Calculated properties

Task: estimate the HSE06 result for the (La_{Hf}–Ta_{Hf}) defect complex in m-HfO2 (charge +1, spin 1/2, about C1 symmetry, nucleus: Ta with 7 O at 1.89 to 2.23 Å, part of the defect, 3.91 Å from the atom with the most spin) (remark: transition-metal guests' couplings missed their lab check; the isotropic part lacks core polarization; in a test radical the isotropic part was over 25% off the all-electron value).
Answer: A_dip(¹⁸¹Ta) (A∥ = A_iso + 2A_dip) 0.10 MHz

Q: What does PBEsol on HSE06 geometries give for Sc on Zr's site next to Ta on Zr's site in monoclinic ZrO2 [P21/c] (charge -1, spin 1/2, about C1 symmetry, nucleus: Ta with 7 O at 2.02 to 2.24 Å, part of the defect and with the most spin) (remark: transition-metal guests' couplings missed their lab check; the orbital term is left out, and may be large; the isotropic part lacks core polarization)?
A: The A_dip(¹⁸¹Ta) (A∥ = A_iso + 2A_dip) is 47.6 MHz.

Task: estimate the DD-PBE0 on HSE06 geometries result for Ta on Si's site in zinc-blende SiGe [F-43m] (an ordered alloy, charge -1, spin 1, about Td symmetry, nucleus: Ta with 4 Ge at 2.52 Å, part of the defect and with the most spin) (remark: transition-metal guests' couplings missed their lab check; the orbital term is left out, and may be large; the isotropic part lacks core polarization).
Answer: A_dip(¹⁸¹Ta) (A∥ = A_iso + 2A_dip) 0.00 MHz